Q: What does HSE06 give for CuGeSiBAs4 (I-4, No. 82)?
A: The theoretical bandgap energy is 0.4 eV.

Q: What does HSE06 give for ScInSb2B3N3Te6 (P3, No. 143)?
A: The theoretical bandgap energy is 0.4 eV.

Task: estimate the r2SCANh result for VWO4 (P2/c, No. 13).
Answer: theoretical bandgap energy 1.2 eV

Task: estimate the GW (G₀W₀@r2SCAN) result for beryllium diphosphide (Pna21, No. 33) (start: r²SCAN).
Answer: theoretical bandgap energy 2.2 eV